DFT results

Compound & System & Method & Remark & Result \\
\hline
free-standing (110) slab of monoclinic (P21/c) HfO$_2$ with 8 cation layers & with 3 × (O replaced by 2 F) on each face per 38 Å² cell & r2SCAN+rVV10 & not checked against measurements & effective coordination number in cation layer 1 (counted from the surface, mean of both faces) 5.6; effective coordination number in cation layer 2 (counted from the surface, mean of both faces) 7.4; effective coordination number in cation layer 3 (counted from the surface, mean of both faces) 6.7; effective coordination number in cation layer 4 (counted from the surface, mean of both faces) 6.7 \\
slab model of the tetragonal ZrO$_2$ (112) surface (P42/nmc, free-standing, 8 cation layers) & indexed on a 3.6 × 3.6 × 5.2 Å cell, with 3 HF taken up on each face per 37 Å² cell & r2SCAN+rVV10 & not checked against measurements; it may have no barrier to the lower form; only metastable & effective coordination number in cation layer 1 (counted from the surface, mean of both faces) 6.4; effective coordination number in cation layer 2 (counted from the surface, mean of both faces) 6.1; effective coordination number in cation layer 3 (counted from the surface, mean of both faces) 6.2; effective coordination number in cation layer 4 (counted from the surface, mean of both faces) 6.4 \\
free-standing ($\bar{1}$11) slab of monoclinic (P21/c) Hf$_{0.5}$Zr$_{0.5}$O$_2$ with 5 cation layers & Hf and Zr in alternate planes, with 3 NH3 taken up on each face per 44 Å² cell & r2SCAN+rVV10 & not checked against measurements; sensitive to the arrangement of H & effective coordination number in cation layer 1 (counted from the face with the higher vacuum level) 6.7; effective coordination number in cation layer 2 (counted from the face with the higher vacuum level) 6.8; effective coordination number in cation layer 3 (counted from the face with the higher vacuum level) 6.7; effective coordination number in cation layer 4 (counted from the face with the higher vacuum level) 6.8; effective coordination number in cation layer 5 (counted from the face with the higher vacuum level) 6.7 \\